MgAg2Zn3 in P6/mmm by HISS => volume 17.6 Å³/atom
Hf2Zr2Al3 in P6/mmm by GGA-PBEsol => volume 19.0 Å³/atom